Simulation summary

compound, space group, theory, net magnetic moment μ [Bohr magnetons per atom]
VCo6Ge3Si3, #183, rSCAN, 0.16